First-principles data

crystal; space group; method; result
cesium ytterbium aluminum telluride (CsYbAlTe3); Cmcm, orthorhombic; r2SCAN+rVV10; "Fermi-level DOS projected onto Yb 5d orbitals (per eV per Yb atom) 0.009; Fermi-level DOS projected onto Yb 4f orbitals (per eV per Yb atom) 2.48; Fermi-level DOS projected onto Al 3p orbitals (per eV per Al atom) 0.009; Fermi-level DOS projected onto Te 5s orbitals (per eV per Te atom) 0.001; Fermi-level DOS projected onto Te 5p orbitals (per eV per Te atom) 0.012"
Y-Ti-Sn compound YTiSn; P4/nmm, tetragonal; r2SCAN; "Fermi-level DOS projected onto Y 4d orbitals (per eV per Y atom) 0.55; Fermi-level DOS projected onto Ti 3d orbitals (per eV per Ti atom) 0.47; Fermi-level DOS projected onto Sn 5s orbitals (per eV per Sn atom) 0.002; Fermi-level DOS projected onto Sn 5p orbitals (per eV per Sn atom) 0.093"
Pt-Cu-Zn compound PtCu4Zn4; I4/mmm, tetragonal; r2SCAN; "Fermi-level DOS projected onto Pt 5d orbitals (per eV per Pt atom) 0.28; Fermi-level DOS projected onto Cu 3d orbitals (per eV per Cu atom) 0.10; Fermi-level DOS projected onto Zn 3d orbitals (per eV per Zn atom) 0.008"
Y-Sc-Zr compound YSc3Zr2; Cmcm, orthorhombic; r2SCAN; "Fermi-level DOS projected onto Y 4d orbitals (per eV per Y atom) 1.10; Fermi-level DOS projected onto Sc 3d orbitals (per eV per Sc atom) 1.18; Fermi-level DOS projected onto Zr 4d orbitals (per eV per Zr atom) 0.98"
ScWMn4; F-43m; r2SCAN; "Fermi-level DOS projected onto Sc 3d orbitals (per eV per Sc atom) 0.83; Fermi-level DOS projected onto W 5d orbitals (per eV per W atom) 1.22; Fermi-level DOS projected onto Mn 3d orbitals (per eV per Mn atom) 0.66"
Zr-Rh-Zn-In compound ZrRh4Zn2In; P4/mmm, tetragonal; r2SCAN; "Fermi-level DOS projected onto Zr 4d orbitals (per eV per Zr atom) 0.20; Fermi-level DOS projected onto Rh 4d orbitals (per eV per Rh atom) 0.23; Fermi-level DOS projected onto Zn 3d orbitals (per eV per Zn atom) 0.005; Fermi-level DOS projected onto In 5s orbitals (per eV per In atom) 0.006; Fermi-level DOS projected onto In 5p orbitals (per eV per In atom) 0.15"
Hf-Co-Sn compound HfCo4Sn; F-43m, cubic; r2SCAN; "Fermi-level DOS projected onto Hf 5d orbitals (per eV per Hf atom) 0.16; Fermi-level DOS projected onto Co 3d orbitals (per eV per Co atom) 1.45; Fermi-level DOS projected onto Sn 5s orbitals (per eV per Sn atom) 0.022; Fermi-level DOS projected onto Sn 5p orbitals (per eV per Sn atom) 0.065"
Ca-Mg-Rh compound CaMg2Rh2; P4/mbm, tetragonal; r2SCAN; "Fermi-level DOS projected onto Ca 3d orbitals (per eV per Ca atom) 0.19; Fermi-level DOS projected onto Rh 4d orbitals (per eV per Rh atom) 0.31"